Calculated properties

BaCaZnTe3 in Pnma, #62 / r²SCAN / magnetic moment per atom 0.00 μ_B/atom
Bi2Sb in P-3m1 / r²SCAN+rVV10, from the Fermi surface / mean intraband plasma frequency 10.67 eV
NbSiB in Cmcm, #63, spin-orbit: if heavy / r²SCAN / electrical resistivity of a square nanowire 8 nm wide at 300 K (r2SCAN, with any SOC correction) 25.0 μΩ cm
Tb12CuAl4 in Im-3m, #229 / r²SCAN (remark: 4f moments left out) / magnetic moment per atom 0.00 μ_B/atom
SnBi2Sb2 in P3m1, wavelength: 633, thickness: 10 / r²SCAN+rVV10 / minimum plasma frequency over polarization directions 3.00 eV / ratio of the two largest principal plasma energies (smaller/larger) 1 / reflectivity R(λ = 633 nm) 87 % / negative of the ratio of the real to the imaginary part of the permittivity at 633 nm 2.05 / L* 95 / color coordinate a* 0.00
CuBe3AlO5 in R3m, #160 / r²SCAN / energy above the lowest-energy combination of other phases 11 meV per atom / cohesive energy E_c 6.00 eV per atom
chalcopyrite copper aluminum disulfide / r²SCAN / theoretical direct band gap 2.29 eV; vs measured: band gap = 3.49 eV (chalcopyrite)
Gd2Te2O7 in Fd-3m, #227 / HSE06, on the structure from r²SCAN / electronic contribution to the relative permittivity at the HSE06 level 6.00
Al5Sb4P(11-20) surface in R3m, #160 / r²SCAN+rVV10 / ionization potential 5.19 eV
NiPd3O8 in R-3m / r²SCAN / compression modulus 99 GPa
YSnSbO6 in P312, #149 / a learned potential, quasi-harmonic to first order, on a structure that the potential relaxed and DFT didn't / MLIP-predicted c-axis CTE at 300 K 5.8 ppm/K
Sr4Dy2NiAl2O11 in C2/m, #12, without spin polarization / r²SCAN / density 6.40 g cm⁻³
zinc orthotellurate in R-3, #148 / HSE / theoretical band-gap energy 3.38 eV
YCuSeS in P3m1, #156 / r²SCAN / compression modulus 72 GPa
NbZn2(10-11) surface in P6_3/mmc, #194 / r²SCAN / surface formation energy 2.14 J m-2
YScTe2Se2 in P2_1/c, #14, temperature: 600, bands: hse06, carriers: electrons, doping: 19 / perturbation theory (r²SCAN) / AMSET input high-frequency relative permittivity 17.7